Calculated properties

| compound | space group | functional | shear modulus [GPa] | Young's modulus [GPa] | Poisson ratio | density [g/cm³] | hydrostatic bulk modulus [GPa] | universal anisotropy index |
|---|---|---|---|---|---|---|---|---|
| intermetallic La2NiCu | P2_1/m | r²SCAN | 9.6 | 26.9 | 0.40 | 6.89 | 45.0 | 0.92 |
| V2Pd | P4/nmm | r²SCAN | 54.1 | 146 | 0.35 | 8.29 | 167 | 0.18 |